DFT results

Crystal, Case, Functional, Remark, Ge share of the CB edge [%], Spin splitting at the bottom of the conduction band (E_minority − E_majority) [eV]
bulk AlAs (F-43m) in which Ge substitutes for 6.25% of the Al (N_Ge = 1.4×10²¹ cm⁻³), "periodic dopants in charge state q = 0, undoped lattice parameters from r2SCAN, w/o SOC", r²SCAN, not checked against measurements; its carriers are neither clearly free nor bound, 7.1, 0.028